Computed values

According to r2SCAN ΔSCF on r2SCAN+rVV10 geometries, a surface W atom (bonded to 10 W, and to Cl of the adsorbate; level with the adsorbate-free surface's top heavy atom; one of 2 alike) beside reacted SiCl2 (split into ClSi (on W) and Cl (on W)) on clean W(110) (0.88 nm⁻² coverage) (remark: its lab check passed, but had no case like this; other products may be lower) has a W 4f7/2 core-level binding energy relative to E$_F$ (calibrated against one experimental peak) of 31.21 eV, an E$_B$(W 4f7/2) − E$_B$(substrate W 4f7/2) of -0.18 eV, an initial-state contribution to the W 4f7/2 core-level shift relative to the substrate peak of -0.03 eV and a final-state contribution to the W 4f7/2 core-level shift relative to the substrate peak of -0.15 eV.